Simulation summary

compound; space group; case; theory; remark; result
Eu3Ni4In4; I-43m; -; DFT-PBEsol; -; formation enthalpy -0.36 eV atom⁻¹
B6N5P; Cm; (001) in-plane biaxial strain of -2.4%; DFT-PBE; doubtful; directional harmonic mean hole mass ⟨1/m_h*⟩⁻¹ 0.310 mₑ